Relaxed structures from a DFT study of the aqueous cleavage of the Si-C bond of SiF3-CH2CH2SiH3 (a cluster model of SiC or SiCO) by OH⁻; 3 further explicit waters

They can include metastable forms and fragments. Learned potentials proposed many of the starting structures.

The reactants' complex (2 C, 3 F, 14 H, 4 O and 2 Si atoms, charge -1, singlet), relaxed in B3LYP-D4 in a continuum of water:
25
pbc="F F F"
F 1.937 2.222 -1.909
Si 2.017 1.381 -0.554
F 2.638 -0.044 -0.946
F 3.176 2.095 0.292
C 0.453 1.266 0.378
C 0.615 0.529 1.73
Si -0.983 0.4 2.71
O -1.203 -1.646 -1.314
O -2.994 0.222 -0.946
O 0.967 -2.626 -0.216
O 0.159 -0.224 -3.033
H 0.085 2.296 0.526
H -0.286 0.764 -0.267
H 0.994 -0.494 1.571
H 1.357 1.04 2.367
H -2.014 -0.345 1.941
H -0.747 -0.309 3.995
H -1.52 1.755 3.007
H -1.641 -2.381 -1.767
H -2.306 -0.516 -1.066
H -3.132 0.274 0.011
H 1.646 -1.954 -0.378
H 0.125 -2.244 -0.633
H -0.362 -0.805 -2.382
H 1.019 -0.658 -3.117

The products' complex (2 C, 3 F, 14 H, 4 O and 2 Si atoms, charge -1, singlet), relaxed in B3LYP-D4 in a continuum of water:
25
pbc="F F F"
F 0.175 2.183 1.754
Si -0.873 2.276 0.404
F -1.925 2.412 -0.942
F -1.336 3.772 0.9
C -0.287 -2.54 0.397
C 0.26 -1.566 -0.656
Si -0.92 -1.207 -2.067
O 2.92 0.995 0.027
O 0.461 2.173 -0.601
O 1.71 0.023 2.448
O -1.699 0.956 0.993
H 0.448 -2.717 1.2
H -0.536 -3.52 -0.043
H 1.197 -1.954 -1.094
H 0.521 -0.605 -0.187
H -2.235 -0.729 -1.562
H -1.172 -2.432 -2.875
H -0.368 -0.165 -2.975
H 2.669 0.548 0.86
H 0.243 2.181 -1.545
H 2.083 1.433 -0.243
H 1.081 0.752 2.266
H 1.213 -0.785 2.248
H -1.203 -2.148 0.868
H -2.427 0.667 0.424

An intermediate (2 C, 3 F, 14 H, 4 O and 2 Si atoms, charge -1, singlet), relaxed in B3LYP-D4 in a continuum of water:
25
pbc="F F F"
F -1.413 1.254 -1.215
Si 0.203 1.219 -1.876
F 1.719 1.166 -2.72
F -0.185 2.574 -2.738
C 1.006 1.414 -0.192
C 1.25 0.043 0.488
Si 1.945 0.184 2.221
O -1.846 -1.903 1.512
O -2.313 0.859 1.36
O -1.493 -2.286 -1.179
O -0.192 -0.296 -2.515
H 0.362 2.037 0.45
H 1.963 1.95 -0.298
H 0.313 -0.534 0.555
H 1.94 -0.574 -0.115
H 2.148 -1.154 2.843
H 1.02 0.959 3.093
H 3.256 0.89 2.215
H -0.992 -2.077 1.937
H -2.149 -0.104 1.478
H -1.98 1.042 0.459
H -2.352 -2.386 -1.616
H -1.684 -2.055 0.547
H -1.048 -1.54 -1.655
H 0.523 -0.682 -3.042

An intermediate (2 C, 3 F, 14 H, 4 O and 2 Si atoms, charge -1, singlet), relaxed in B3LYP-D4 in a continuum of water:
25
pbc="F F F"
F -2.246 -0.909 2.385
Si -0.816 -0.24 1.7
F 0.19 -0.996 2.83
F -1.079 1.105 2.749
C 0.47 0.71 0.643
C 1.896 0.115 0.648
Si 3.042 0.966 -0.561
O -2.334 0.781 0.467
O -2.073 0.44 -2.214
O -0.826 -1.577 0.551
O -0.235 -1.557 -2.018
H 0.515 1.76 0.976
H 0.101 0.746 -0.396
H 2.344 0.174 1.655
H 1.877 -0.959 0.393
H 4.425 0.411 -0.526
H 3.137 2.426 -0.277
H 2.534 0.818 -1.955
H -3.202 0.439 0.728
H -0.397 -1.584 -1.028
H -2.267 0.624 -0.513
H 0.665 -1.213 -2.119
H -1.452 -2.276 0.783
H -1.403 -0.291 -2.26
H -2.866 0.086 -2.643
